Formula	Space group	Method	Volume per atom [Å^3/atom]
Cs2TaOBr3Cl2	Fmm2	DFT (LDA)	28.4